Calculated properties

| Compound | Symmetry | Case | Method | Remark | Defect formation enthalpy ΔH$_f$ [eV] |
|---|---|---|---|---|---|
| Al3GaO6 | R3 | neutral O vacancy (site 1 of 2), 40-atom cell, from the pure elements | GGA-PBEsol | - | 6.7 |
| Ga4AlPAs4 | Cm | neutral Ga vacancy (site 1 of 4), 30-atom cell, from the pure elements | r²SCAN | doubtful: it includes the strain energy of another functional's geometry | 4.1 |
| beta-NaFeO2-type magnesium silicon nitride | - | neutral V$_{\mathrm{N}}$ defect (site 2 of 2), 32-atom cell, from the pure elements | GGA-PBE | doubtful: it includes the strain energy of another functional's geometry | 5.5 |
| In4Ga3AlN8 | P-4 | neutral N vacancy (next to 1 Al, 2 Ga and 1 In), 32-atom cell, from the pure elements | GGA-PBEsol | - | 3.0 |
| ordered CdAs$_{0.5}$P$_{1.5}$ | C2 | neutral Cd$_{\mathrm{i}}$ defect, 24-atom cell, from the pure elements | GGA-PBEsol | - | 1.3 |
| InGa3Se2S2 | P3m1 | neutral Se vacancy (site 2 of 2), 32-atom cell, from the pure elements | r2SCAN+D3(BJ) | - | 3.3 |
| VW$_2$NbS$_8$ | Pmm2 | neutral vanadium-on-W antisite (site 2 of 2), 24-atom cell, from the pure elements | PET-OMat-S (machine-learned potential) | doubtful: it includes the strain energy of another functional's geometry | -0.4 |
| alpha-silicon nitride | P31c | neutral V$_{\mathrm{N}}$ defect (site 2 of 4), 28-atom cell, Si-rich | WC | doubtful: it includes the strain energy of another functional's geometry | 3.6 |
| Ti$_5$V$_3$Si$_8$ | Cmmm | neutral v$_{\mathrm{Si}}$ defect (next to 4 Si, 6 Ti and 2 V), 32-atom cell, from the pure elements | LDA | doubtful: it includes the strain energy of another functional's geometry | 2.3 |
| ordered Sn$_{0.6}$Ge$_{0.4}$ | Cm | neutral V$_{\mathrm{Ge}}$ defect (site 2 of 4), 30-atom cell, Ge-rich | LDA | doubtful: it includes the strain energy of another functional's geometry | 1.5 |
| ScBi$_2$AlO$_6$ | R3 | neutral Li$_{\mathrm{i}}$ defect, 40-atom cell, from the pure elements | vdW-DF-cx | doubtful: it includes the strain energy of another functional's geometry | 1.4 |
| hexagonal perovskite rubidium nickel chloride | - | neutral V$_{\mathrm{Cl}}$ defect, 30-atom cell, from the pure elements | PET-OMat-S (machine-learned potential) | - | 2.0 |
| GaAlO$_3$ | Cm | neutral Al$_{\mathrm{Ga}}$ defect (4-fold site), 30-atom cell, from the pure elements | LAK | doubtful: it includes the strain energy of another functional's geometry | -2.8 |
| ZrS2 | P21/c | neutral Zr interstitial, 24-atom cell, S-rich | GGA-PBE | doubtful: it includes the strain energy of another functional's geometry | 3.6 |
| Ti3Ir3GeSi2 | P3 | neutral Si vacancy (next to 6 Ir and 3 Ti), 27-atom cell, from the pure elements | r²SCAN | doubtful: it includes the strain energy of another functional's geometry | 2.1 |
| Na$_2$SeO | P4/mmm | neutral V$_{\mathrm{Se}}$ defect, 32-atom cell, from the pure elements | SevenNet-l3i5 (machine-learned potential) | - | 0.1 |
| LiCuO | Cmme | neutral Li$_{\mathrm{Cu}}$ defect, 24-atom cell, from the pure elements | r2SCAN+D3(BJ) | doubtful: it includes the strain energy of another functional's geometry | -1.7 |
| ordered GaAs$_{0.75}$P$_{0.25}$ | P$\bar{4}$3m | neutral As$_{\mathrm{P}}$ defect, 32-atom cell, from the pure elements | GGA-PBE | - | 0.1 |
| SnSi$_2$CGe$_2$ | P3m1 | neutral Si$_{\mathrm{Ge}}$ defect (3-fold site), under -2% of biaxial strain in the (0001) plane (on the ordered crystal's own axes), 54-atom cell, from the pure elements | r2SCAN+D3(BJ)-ATM | - | -0.1 |
| PbSnSe$_2$ | R$\bar{3}$m | neutral Pb$_{\mathrm{Sn}}$ defect, 28-atom cell, from the pure elements | GGA-PBE | doubtful: it includes the strain energy of another functional's geometry | -0.2 |
| ordered Hf$_{0.5}$Ti$_{0.5}$SeTe | P3m1 | neutral Ti$_{\mathrm{Te}}$ defect (next to 3 Ti), 24-atom cell, from the pure elements | r2SCAN+D3(BJ) | - | 3.3 |
| ordered Rb$_{0.5}$K$_{0.5}$H | R$\bar{3}$m | neutral V$_{\mathrm{Rb}}$ defect, 28-atom cell, from the pure elements | GGA-PBE | - | 2.7 |
| AlB2-type titanium diboride | P6/mmm | neutral C$_{\mathrm{i}}$ defect, 24-atom cell, B-rich | GGA-PBE | - | 6.1 |
| InAl2P2As | Imm2 | neutral As vacancy, 30-atom cell, from the pure elements | GGA-PBEsol | - | 2.7 |
| Sb2SSeI2 | Pmn21 | neutral Sb vacancy (5-fold site), 24-atom cell, from the pure elements | PBE+D3(BJ) | - | 2.8 |
| ZrSnS$_4$ | P$\bar{3}$m1 | neutral Zr$_{\mathrm{i}}$ defect, 24-atom cell, from the pure elements | r2SCAN+rVV10 | doubtful: it includes the strain energy of another functional's geometry | -2.1 |
| ordered ScIn$_{0.5}$Ga$_{0.5}$O$_3$ | R3 | neutral Ga$_{\mathrm{Sc}}$ defect (site 1 of 2), 40-atom cell, from the pure elements | MACE-MPA-0+D3(BJ) (machine-learned potential) | - | 4.4 |
| GeSi4 | Cm | neutral Ge vacancy (site 1 of 2), 30-atom cell, Ge-rich | GGA-PBE | doubtful: it includes the strain energy of another functional's geometry | 3.0 |
| ordered MoS$_{0.25}$Te$_{1.75}$ | P3m1 | neutral V$_{\mathrm{Te}}$ defect (site 3 of 7), 36-atom cell, from the pure elements | rev-vdW-DF2 | - | 2.6 |
| ordered InGa$_{0.5}$Al$_{0.5}$O$_3$ | P$\bar{6}$m2 | neutral Li$_{\mathrm{i}}$ defect, 30-atom cell, from the pure elements | r2SCAN+D4 | - | 0.9 |
| ordered W$_{0.5}$Mo$_{0.5}$Te$_2$ | P$\bar{6}$m2 | neutral V$_{\mathrm{Mo}}$ defect, 24-atom cell, from the pure elements | rev-vdW-DF2 | - | 3.1 |
| Sc$_2$ZnS$_4$ | Fd$\bar{3}$m | neutral V$_{\mathrm{Sc}}$ defect, 28-atom cell, from the pure elements | PET-OMat-S (machine-learned potential) | - | 8.4 |